Computed values

compound & method & adsorption energy of the last O atoms [eV] & mean O adsorption energy [eV] \\
\hline
O/Rh(111) system after a total O$_{2}$ exposure of 300 L at T = 600 K & BEEF-vdW (VASP) & -1.22 & -1.56 \\